{"formula": "Ga₄NP₂As", "sg": "Cm", "case": "(010) surface, thickness t = 7.4 Å", "xc": "HSE06 hybrid DFT", "ionization energy [eV]": 5.9}
{"formula": "B4PAsSb2", "sg": "R3m", "case": "(11-20) surface, 7.0 Å film", "xc": "vdW-DF2", "ionization energy [eV]": 5.4}